{"formula": "Sn₃TiS₄Te₂Se₂", "sg": "Cm, no. 8", "xc": "DFT (PBEsol)", "remark": "doubtful", "mean bond length at the Te site for 4-fold coordination [Å]": 2.984}
{"formula": "Zn₂SeTe", "sg": "P2, no. 3", "xc": "DFT (PBEsol)", "mean bond length at the Te site for 4-fold coordination [Å]": 2.641}
{"formula": "Y₂CaTe₂Se₂", "sg": "P2/m, no. 10", "xc": "DFT (PBEsol)", "mean bond length at the Te site for 4-fold coordination [Å]": 3.087, "mean bond length at the Se site for 4-fold coordination [Å]": 2.840}
{"formula": "Cd₄Mg₄S₄Te₃Se", "sg": "Imm2, no. 44", "xc": "DFT (PBEsol)", "mean bond length at the Te site for 4-fold coordination [Å]": 2.747}
{"formula": "HgMg₅STe₃Se₂", "sg": "Cm, no. 8", "xc": "DFT (PBEsol)", "mean bond length at the Te site for 4-fold coordination [Å]": 2.774, "mean bond length at the Se site for 4-fold coordination [Å]": 2.607}
{"formula": "Zn₄Cd₄S₆TeSe", "sg": "Fmm2, no. 42", "xc": "DFT (PBE)", "mean bond length at the Te site for 4-fold coordination [Å]": 2.700}
{"formula": "Ga₄Ag₄S₆TeSe", "sg": "P1, no. 1", "xc": "DFT (PBE)", "mean bond length at the Te site for 4-fold coordination [Å]": 2.688}
{"formula": "CaY2Te4", "sg": "P2/m", "xc": "DFT (PBEsol)", "mean bond length at the Te site for 4-fold coordination [Å]": 3.068}
{"formula": "Cd₃TeSe₂", "sg": "Cm, no. 8", "xc": "DFT (PBEsol)", "mean bond length at the Te site for 4-fold coordination [Å]": 2.781}
{"formula": "Hg₄SeTe₂S", "sg": "Pm, no. 6", "xc": "DFT (PBEsol)", "mean bond length at the Te site for 4-fold coordination [Å]": 2.805, "mean bond length at the S site for 4-fold coordination [Å]": 2.584}